Hg substituting for Al at the Σ7 (321)[-111] symmetric tilt grain boundary in fcc Al, one Hg atom per 0.30 nm² of boundary, pulled along its normal at 0 K with the lateral lattice held, 52-site bicrystal 4.9 Å across at its narrowest with boundaries 14 Å apart
functional: DFT (r2SCAN)
remark: a rearranged structure's, as its atoms slid first
mean lateral stress (at the highest normal stress, tension positive): 4.7 GPa
shear stress on the boundary plane (at the highest normal stress): 0.0 GPa